Calculated properties

## monoclinic BiSbSc4Se2 (#10)
r²SCAN results
computed E_gap with SO coupling: 0.00 eV

## trigonal C6FeN6Sn2 (#147)
r2SCAN+rVV10 results
C–N nearest-neighbor distance: 1.17 angstrom
Fe–C nearest-neighbor distance: 1.87 angstrom
Sn–N nearest-neighbor distance: 2.23 angstrom